Calculated properties

TbSc4S5 [P63/mmc] / r²SCAN / mean atomic volume: 18.6 Å^3/atom
RbKTa2O6 [Cm] / PBE0 / mean atomic volume: 12.9 Å^3/atom
CaAlSiH [P4/nmm] / r²SCAN / mean atomic volume: 17.0 Å^3/atom
HIO [Pnma] / r2SCAN+D4 / mean atomic volume: 21.5 Å^3/atom